Calculated properties

With r²SCAN-D4//ωB97X-D3(BJ), we obtain for the gas-phase dissociation Te(OEt)2 → Te(OEt) + OEt (remark: not checked against measurements; a structure keeps a stray imaginary mode) a bond cleavage energy at 0 K of 2.16 eV.
With B2GP-PLYP-D3(BJ)//ωB97X-D3(BJ), we obtain for the gas-phase dissociation Mo(CO)4(PF3) → Mo(CO)4 + PF3 (remark: not checked against measurements) a bond cleavage energy at 0 K of 1.65 eV.
With r²SCAN-D4//ωB97X-D3(BJ), we obtain for the gas-phase dissociation Sb2 → Sb + Sb (parent molecule: diantimony) (remark: not checked against measurements) a bond cleavage energy at 0 K of 2.74 eV.
Calculations on bond scission in a free Sb(SH) molecule yielding Sb and SH with B2GP-PLYP-D3(BJ)//ωB97X-D3(BJ) (remark: not checked against measurements) yield a bond cleavage energy at 0 K of 2.34 eV.
Calculations on the gas-phase dissociation C5F10O → CF3C(O)C(CF3)2 + F (parent molecule: perfluoro(3-methyl-2-butanone)) with B2GP-PLYP-D3(BJ)//ωB97X-D3(BJ) (remark: not checked against measurements) yield a bond cleavage energy at 0 K of 4.39 eV.
With PBE0-D3(BJ)//ωB97X-D3(BJ), we obtain for cleavage of the RuH(CO)3–CO bond in gas-phase RuH(CO)4 (remark: not checked against measurements) a bond cleavage energy at 0 K of 1.53 eV.
Calculations on the gas-phase dissociation MoCl(NCMe) → Mo(NCMe) + Cl (NCMe: acetonitrile) with r²SCAN-D4//ωB97X-D3(BJ) (remark: not checked against measurements; a ground state's spin is unsure) yield a bond cleavage energy at 0 K of 4.51 eV.
Calculations on the gas-phase dissociation As(iPr)Cl2 → As(iPr)Cl + Cl with r²SCAN-D4//ωB97X-D3(BJ) (remark: not checked against measurements) yield a bond cleavage energy at 0 K of 3.34 eV.